Computed values

formula; symmetry; system; method; remark; E_form [eV]
Ge7S3SeTe3; P1, no. 1; neutral Se vacancy, relative to the pure elements, supercell of 70 atoms; LDA; doubtful: it includes the strain energy of another functional's geometry; 1.67